First-principles data

Zr3Cu5 [Fmm2]
functional: r2SCAN
remark: the magnetic order is undecided
total magnetic moment per atom: 0.03 μB/atom

Co2NbMoS6 [P-3m1]
functional: r²SCAN+rVV10
remark: the magnetic order is undecided
total magnetic moment per atom: 0.00 μB/atom

nevskite (bismuth monoselenide) [P-3m1]
functional: r²SCAN+rVV10
total magnetic moment per atom: 0.00 μB/atom

RhAs4 [C2/c]
functional: r²SCAN+rVV10
total magnetic moment per atom: 0.00 μB/atom